tetragonal Pd2Cu5Ag [I4/mmm]; DFT (r2SCAN); V_zz at the Pd nucleus: -1.12 ×10²¹ V/m²; electric field gradient asymmetry η at the palladium nucleus: 0.31; magnitude of e²qQ/h at the Pd site: 17.8 MHz; highest zero-field quadrupole resonance frequency of the Pd nuclei: 5.26 MHz; V_zz at the Ag nucleus: 5.13 ×10²¹ V/m²; electric field gradient asymmetry η at the silver nucleus: 0.00
RbLiY2O4 [Cmcm]; DFT (r2SCAN); V_zz at the Rb nucleus: 4.36 ×10²¹ V/m²; electric field gradient asymmetry η at the rubidium nucleus: 0.79; magnitude of e²qQ/h at the Rb site: 14.1 MHz; highest zero-field quadrupole resonance frequency of the Rb nuclei: 7.74 MHz; V_zz at the Li nucleus: 0.142 ×10²¹ V/m²; electric field gradient asymmetry η at the lithium nucleus: 0.43
C20H10O2 [C2/c]; r2SCAN+rVV10; V_zz at the O nucleus: 16.9 ×10²¹ V/m²; electric field gradient asymmetry η at the oxygen nucleus: 0.49; magnitude of e²qQ/h at the O site: 10.5 MHz; highest zero-field quadrupole resonance frequency of the O nuclei: 3.01 MHz
Pt2Mo-type VNi2; DFT (r2SCAN); V_zz at the V nucleus: 1.21 ×10²¹ V/m²; electric field gradient asymmetry η at the vanadium nucleus: 0.88; magnitude of e²qQ/h at the V site: 1.52 MHz; highest zero-field quadrupole resonance frequency of the V nuclei: 0.299 MHz; V_zz at the Ni nucleus: 1.87 ×10²¹ V/m²; electric field gradient asymmetry η at the nickel nucleus: 0.28
olivine magnesium orthogermanate; DFT (r2SCAN); V_zz at the Ge nucleus: -5.06 ×10²¹ V/m²; electric field gradient asymmetry η at the germanium nucleus: 0.82; magnitude of e²qQ/h at the Ge site: 24.0 MHz; highest zero-field quadrupole resonance frequency of the Ge nuclei: 3.77 MHz
Na3PO3Se [R3c]; DFT (r2SCAN); V_zz at the Na nucleus: -0.86 ×10²¹ V/m²; electric field gradient asymmetry η at the sodium nucleus: 0.43; magnitude of e²qQ/h at the Na site: 2.16 MHz; highest zero-field quadrupole resonance frequency of the Na nuclei: 1.11 MHz; V_zz at the P nucleus: 3.55 ×10²¹ V/m²; electric field gradient asymmetry η at the phosphorus nucleus: 0.00
AgAlTeS [Cc]; r2SCAN+rVV10; V_zz at the Te nucleus: -20.4 ×10²¹ V/m²; electric field gradient asymmetry η at the tellurium nucleus: 0.69; V_zz at the S nucleus: 4.33 ×10²¹ V/m²; electric field gradient asymmetry η at the sulfur nucleus: 0.86; magnitude of e²qQ/h at the S site: 7.26 MHz; highest zero-field quadrupole resonance frequency of the S nuclei: 4.06 MHz
tetragonal Y2MgNi4Ga3 [P-4m2]; DFT (r2SCAN); V_zz at the Y nucleus: 3.80 ×10²¹ V/m²; electric field gradient asymmetry η at the yttrium nucleus: 0.32; V_zz at the Mg nucleus: -0.67 ×10²¹ V/m²; electric field gradient asymmetry η at the magnesium nucleus: 0.00; magnitude of e²qQ/h at the Mg site: 3.21 MHz; highest zero-field quadrupole resonance frequency of the Mg nuclei: 0.963 MHz
monoclinic K2NaLaF6 [P21/c]; DFT (r2SCAN); V_zz at the K nucleus: -1.45 ×10²¹ V/m²; electric field gradient asymmetry η at the potassium nucleus: 0.79; magnitude of e²qQ/h at the K site: 2.12 MHz; highest zero-field quadrupole resonance frequency of the K nuclei: 1.16 MHz; V_zz at the Na nucleus: 0.21 ×10²¹ V/m²; electric field gradient asymmetry η at the sodium nucleus: 0.93
cubic Y2Pt2S7 [Fd-3m]; DFT (r2SCAN); V_zz at the Y nucleus: -5.13 ×10²¹ V/m²; electric field gradient asymmetry η at the yttrium nucleus: 0.00
monoclinic YScO2(O2) [Cm]; DFT (r2SCAN); V_zz at the Y nucleus: -1.35 ×10²¹ V/m²; electric field gradient asymmetry η at the yttrium nucleus: 0.03; V_zz at the Sc nucleus: -1.13 ×10²¹ V/m²; electric field gradient asymmetry η at the scandium nucleus: 0.22; magnitude of e²qQ/h at the Sc site: 6.00 MHz; highest zero-field quadrupole resonance frequency of the Sc nuclei: 1.28 MHz
monoclinic Cu5Si2S7 [C2]; DFT (r2SCAN); V_zz at the Si nucleus: 2.63 ×10²¹ V/m²; electric field gradient asymmetry η at the silicon nucleus: 0.11